r²SCAN predicts that a GaCuMg₄(001) slab in C2/c, No. 15 (7.2 Å film) has a work function of 3.70 eV.